BaMgAl₂Sn [Imm2] by r2SCAN => ε2 at 0.5 eV excluding the intraband (Drude) term 38, ε2 at 0.75 eV excluding the intraband (Drude) term 26, ε2 at 1 eV excluding the intraband (Drude) term 23, ε2 at 1.25 eV excluding the intraband (Drude) term 23, ε2 at 1.5 eV excluding the intraband (Drude) term 21, ε2 at 2 eV excluding the intraband (Drude) term 23
L12 DyAl₃ by r2SCAN => Dy 5d partial density of states at the Fermi level per eV per Dy atom 0.42, Al 3p partial density of states at the Fermi level per eV per Al atom 0.17
TiIrGe [Pnma] by r2SCAN => ε′(633 nm) 6.2, imaginary permittivity ε″ at 633 nm 23
MgAg₆Zn₅ [Cmmm] by r2SCAN => ⟨q_Bader⟩(Mg) 1.59 e, ⟨q_Bader⟩(Ag) -0.47 e, ⟨q_Bader⟩(Zn) 0.25 e
Ni₃Zn₂Al [P3̄m1] by r2SCAN => mean atoms-in-molecules (AIM) basin volume for Ni 13.8 Å³, mean atoms-in-molecules (AIM) basin volume for Zn 11.2 Å³, mean atoms-in-molecules (AIM) basin volume for Al 6.1 Å³
Ba₂SbSe₃ [Immm] by r²SCAN+rVV10 => Fermi-level DOS including spin-orbit effects 0.17 per eV per atom
Ru₃PtAl₄ [R3̄m] by r2SCAN => ε2 at 0.5 eV excluding the intraband (Drude) term 48, ε2 at 0.75 eV excluding the intraband (Drude) term 24, ε2 at 1 eV excluding the intraband (Drude) term 10, ε2 at 1.25 eV excluding the intraband (Drude) term 5.4, ε2 at 1.5 eV excluding the intraband (Drude) term 4.7, ε2 at 2 eV excluding the intraband (Drude) term 8.7
CuSe₂Br [P2₁/c] by r²SCAN+rVV10 => Cu-site Vzz 3.46 ×10²¹ V/m², Cu quadrupolar asymmetry parameter ηQ 0.23, abs(CQ) for Cu 18.4 MHz, highest Cu NQR frequency 9.27 MHz, Br-site Vzz -14.1 ×10²¹ V/m², Br quadrupolar asymmetry parameter ηQ 0.79
Y₆FeAs₂ [Pmc2₁] by r2SCAN => E_form -0.70 eV/atom
brannerite-type CuV₂O₆ [C2/m] by HSE06 => computed energy gap 3.31 eV
CaAl₂Se₄ [P4/nbm] by r²SCAN+rVV10 shifted to the HSE06 gap => absorption threshold for vertical transitions at α = 1 μm⁻¹ 4.13 eV, computed absorption threshold measured from the band-gap energy 0.66 eV, absorption threshold for vertical transitions at α = 10 μm⁻¹ 4.52 eV, direct absorption coefficient at 589 nm 0.00 per μm, theoretical maximum power conversion efficiency of a 0.5 μm thick solar cell from direct absorption 0.0 %
Mn₃W(PO₄)₆ [R3] by r²SCAN+U => me* 2.50 m₀
YCoGa [Pnma] by r2SCAN => E_form -0.46 eV/atom
Zn₅In [P4/mmm] by r2SCAN => L* value 93, CIELAB a* 0.00, CIELAB yellow-blue coordinate b* -3, C* (CIELAB color) 3
ZnIn2GeN4 [I-42m] by r2SCAN => rate of change of the band gap with pressure 24.5 meV/GPa, computed bandgap volume deformation potential αV -3.87 eV, computed dE_g^dir/d ln V -3.87 eV, bulk modulus 158 GPa
Li₂ScReN₄ [I2₁2₁2₁] by r²SCAN shifted to the HSE06 gap => static refractive index n(0) 2.41, ion-clamped dielectric constant 5.80, index of refraction n for 589 nm light 2.55, long-wavelength birefringence 0.093, optical birefringence at 589 nm 0.119, V-number 13